Simulation summary

When PbSiCSn (Pmm2) is calculated with DFT-LDA (remark: doubtful), the density of states within about 0.2 eV of the Fermi energy is 0.346 states/eV per atom.
When Nb₃ZnIn₂ (P4/mmm) (at 6 GPa) is calculated with TM (remark: doubtful), the density of states within about 0.2 eV of the Fermi energy is 0.414 states/eV per atom.